First-principles data

Formula	Symmetry	Method	Remark	Net moment [μB/atom]
tetragonal NdGaSb2	I-42d	r²SCAN	4f moments left out	0.00